Computed values

Formula & Space group & System & Functional & Remark & Result \\
\hline
hexagonal NbMoS4 & P-6m2 & substitutional Sb on the S site (next to 3 Nb), x_Sb = 25% & r2SCAN & - & N(E) within ~0.4 eV of EF 0.232 states/eV per atom \\
cubic Mo & Im-3m & Re at a substitutional site, x_Re = 6.25% & PBE & - & N(E) within ~0.4 eV of EF 0.700 states/eV per atom \\
hexagonal CoVTe4 & P-6m2 & substitutional Mo on the vanadium site, sublattice concentration 1/4 & rev-vdW-DF2 & - & N(E) within ~0.4 eV of EF 0.685 states/eV per atom; spin polarisation in the vicinity of the Fermi level -9.28 %; total magnetization of the cell 1.634 μB; maximum site-projected spin moment 0.553 μB \\
C15 TiCo2 & - & neutral Ti vacancy, 24 atoms per supercell & PBE & - & N(E) within ~0.4 eV of EF 1.395 states/eV per atom \\
hexagonal CaCuP & P6_3/mmc & substitutional Zn on the Cu site, sublattice concentration 1/8 & PBE & doubtful & N(E) within ~0.4 eV of EF 0.230 states/eV per atom \\
fluorite-type PtGa2 & - & - & PBE & doubtful & N(E) within ~0.4 eV of EF 0.456 states/eV per atom \\
Al4HfZrC5 & R3m & neutral Hf-on-Al antisite (site 2 of 4), 33-atom cell & PBEsol & - & N(E) within ~0.4 eV of EF 0.116 states/eV per atom \\
TiAl2 & I41/amd & neutral C interstitial, 24-atom cell & LDA & - & N(E) within ~0.4 eV of EF 0.458 states/eV per atom \\
trigonal Ta2W2S7Se & P3m1 & neutral Se on the S site (site 3 of 7), 36 atoms per supercell & PBE+D3(BJ) & - & N(E) within ~0.4 eV of EF 0.325 states/eV per atom \\
hexagonal Ag3Li3Ga2 & P-6m2 & substitutional In on the Ag site, sublattice concentration 1/9 & PBEsol & - & N(E) within ~0.4 eV of EF 0.335 states/eV per atom \\
monoclinic NbW3Se4Te4 & Pm & - & PBE+D3(BJ) & doubtful & N(E) within ~0.4 eV of EF 0.315 states/eV per atom \\
monoclinic TaAsP & C2/m & - & PBEsol & - & N(E) within ~0.4 eV of EF 0.138 states/eV per atom \\
orthorhombic TiSi & Cmmm & substitutional Zr on the Ti site, biaxial ε∥ = +1.2% on (100), doping level 1/16 & PBEsol & - & N(E) within ~0.4 eV of EF 0.593 states/eV per atom \\
Ni3In2S2 shandite & - & - & PBE & - & N(E) within ~0.4 eV of EF 0.488 states/eV per atom \\
trigonal SnSiGe2 & P3m1 & - & r2SCAN & - & N(E) within ~0.4 eV of EF 0.049 states/eV per atom \\
cubic CsTlBr3 & Pm-3m & - & LDA & - & N(E) within ~0.4 eV of EF 0.184 states/eV per atom \\
cubic Si7C & P-43m & neutral Si vacancy (next to 1 C), 32 atoms per supercell & GFN1-xTB (tight binding) & - & N(E) within ~0.4 eV of EF 0.326 states/eV per atom \\
Pd2As & P31m & P substituting for As (site 1 of 2), 1 in 9 & r2SCAN & - & N(E) within ~0.4 eV of EF 0.502 states/eV per atom \\
orthorhombic ZrTi7N4 & Amm2 & neutral N vacancy (site 2 of 3), 24 atoms per supercell & PBE & - & N(E) within ~0.4 eV of EF 0.653 states/eV per atom \\
orthorhombic HfTeHF & Pmmm & - & PBEsol & - & N(E) within ~0.4 eV of EF 0.192 states/eV per atom; mixing energy relative to HfTeF2 and HfTeH2 in the P4/mmm structure -8.669 meV atom⁻¹ \\
rhombohedral HfTaC2 & R-3m & substitutional F on the C site, sublattice concentration 1/14 & PBE & - & N(E) within ~0.4 eV of EF 0.273 states/eV per atom \\
orthorhombic WTe2 & - & - & r2SCAN & - & N(E) within ~0.4 eV of EF 0.248 states/eV per atom \\
orthorhombic Co2Ni2CuPd3 & Pmm2 & - & PBE & - & N(E) within ~0.4 eV of EF 1.180 states/eV per atom; spin polarisation in the vicinity of the Fermi level -61.06 %; maximum site-projected spin moment 1.870 μB; mixing energy relative to CoNiCu2 and CoNiPd2 in the Pmm2 structure -28.77 meV atom⁻¹ \\
orthorhombic Ta2NbSi6 & C222 & - & SCAN & - & N(E) within ~0.4 eV of EF 0.296 states/eV per atom \\
R8 Ge & R-3 & As substituting for Ge (site 2 of 2), 1 in 32 & r2SCAN & - & N(E) within ~0.4 eV of EF 0.164 states/eV per atom \\
zeta′-Au5Sn & - & substitutional Cd on the Sn site, sublattice concentration 1/4 & TPSS & doubtful & N(E) within ~0.4 eV of EF 0.316 states/eV per atom \\
tetragonal TaC & I4/mmm & - & PBE & - & N(E) within ~0.4 eV of EF 0.312 states/eV per atom \\
W3AlC2 & P63/mmc & - & LDA & - & N(E) within ~0.4 eV of EF 0.626 states/eV per atom; G_VRH 108.4 GPa; Young's modulus (Voigt–Reuss–Hill average) 285.7 GPa; C11 398.4 GPa; C12 186.0 GPa; C13 192.8 GPa \\
CaZrPt6 & P4/mmm & - & PBE & doubtful & N(E) within ~0.4 eV of EF 0.634 states/eV per atom \\
tetragonal ZrWTe8 & P422 & - & SCAN & - & N(E) within ~0.4 eV of EF 0.300 states/eV per atom \\
CoNi4Si10 & Immm & Cu substituting for Ni (site 1 of 2), 25% Cu & PBE+rVV10L & - & N(E) within ~0.4 eV of EF 0.288 states/eV per atom \\
monoclinic WMo3STe7 & Pm & neutral Te vacancy (site 4 of 7), 48 atoms per supercell & LDA & - & N(E) within ~0.4 eV of EF 0.381 states/eV per atom \\